DFT results

crystal; symmetry; system; theory; remark; result
ordered Sr0.5Ca0.5TiO3; #121; (001)-plane biaxial strain: -0.8%; DFT (PBEsol); -; "energy relative to the unstrained cell 1.573 meV/atom; mean in-plane stress, positive in tension -2.603 GPa"
PbCdTe2; #166; (0001)-plane biaxial strain: +0.75%; DFT-LDA; doubtful; density of states within about 0.2 eV of the Fermi level 0.141 states/eV per atom
LuScSi2O7; C2; -; SevenNet-0 (machine-learned potential); -; volume 12.2 Å³/atom
Sn6SSe2Te3; C2/m; -; PET-OMat-S (machine-learned potential); -; "shear modulus (Hill average) 19.84 GPa; Young's modulus (Hill average) 51.94 GPa; Poisson's ratio (Hill average) 0.309; longitudinal speed of sound in a polycrystal 3.463 km/s; transverse speed of sound in a polycrystal 1.821 km/s; elastic Debye temperature 195.7 K"